DFT results

| crystal | space group | method | reflectivity at 450 nm [%] | reflectivity at 550 nm [%] | reflectivity at 633 nm [%] | reflectivity at 650 nm [%] |
|---|---|---|---|---|---|---|
| Y6CSe3S2 | C2/m, no. 12 | DFT (r2SCAN) | 21 | 17 | 43 | 48 |